| compound | symmetry | method | remark | E_mix (ref. RbMgAs and RbMgBi, both P4/nmm) [meV/atom] |
|---|---|---|---|---|
| Rb4Mg4Bi3As | I4mm | CAM-B3LYP | doubtful: it includes the strain energy of another functional's geometry | 12.43 |
| orthorhombic AsBiMg2Rb2 | #74 | optB88-vdW | doubtful: it includes the strain energy of another functional's geometry | 18.07 |